Calculated properties

| crystal | space group | functional | average net Bader charge per Lu atom [e] | average net Bader charge per Ni atom [e] | average net Bader charge per Al atom [e] |
|---|---|---|---|---|---|
| Lu-Ni-Al compound Lu2Ni2Al | Immm | r2SCAN | 1.44 | -1.72 | 0.55 |